NbSn₄S₆Se₄ (P3m1)
functional: optB88-vdW
density of electronic states g(E) within roughly 0.4 eV on either side of the Fermi level: 0.222 states/eV per atom